Simulation summary

formula	method	result
R-3m NaScO2(0001) on I41/amd SrCu2O2(100)	r²SCAN+rVV10 with HSE06 band edges	band offset VBM(NaScO2) − VBM(SrCu2O2) -2.17 eV; band offset CBM(NaScO2) − CBM(SrCu2O2) 0.52 eV
rhombohedral magnesium cyanamide (01-12)/orthorhombic GeAsSe(001) interface	r²SCAN+rVV10 with HSE06 band edges	band offset VBM(MgCN2) − VBM(GeAsSe) -0.05 eV; band offset CBM(MgCN2) − CBM(GeAsSe) 2.70 eV